DFT results

With r2SCAN meta-GGA, we obtain for monoclinic zirconium niobium carbide Zr5NbC5 [C2/m, no. 12] a formation energy of -0.9 eV/atom. Calculations on monoclinic LuScGe2O7 [C2, no. 5] with revTPSS (remark: doubtful: it includes the strain energy of another functional's geometry) yield a formation energy of -2.6 eV/atom. Calculations on tetragonal Cs3Au2Cl3IBr [I-4m2, no. 119] with HSE06 hybrid DFT yield a formation energy of -1.2 eV/atom. Calculations on monoclinic hafnium cobalt silicide Hf2CoSi2 [C2/m, no. 12] with SevenNet-0 (machine-learned potential) yield a formation energy of -0.9 eV/atom. Calculations on tetragonal strontium erbium platinum silicide Sr2ErPt4Si3 [P-4m2, no. 115] with PET-OMat-S (machine-learned potential) yield a formation energy of -0.9 eV/atom. With HSE06 hybrid DFT, we obtain for Pb2CdS2Se [C2/m] a formation energy of -0.6 eV/atom. Calculations on SnBr2I2 [C2/c] with rev-vdW-DF2 yield a formation energy of -0.8 eV/atom. Calculations on orthorhombic Co-Pt-Fe compound Co4PtFe [Pmm2, no. 25] with GGA-PBEsol yield a formation energy of 0.0 eV/atom.